Simulation summary

| formula | space group | method | N(E) within ~0.4 eV of E_F [states/eV per atom] |
|---|---|---|---|
| Ti5Mo2C7 | R-3m | HSE06 | 0.198 |